{"compound": "Al4PAs2Sb", "space_group": "I-42m", "method": "r2SCAN meta-GGA", "volume [Å³/atom]": 23.7}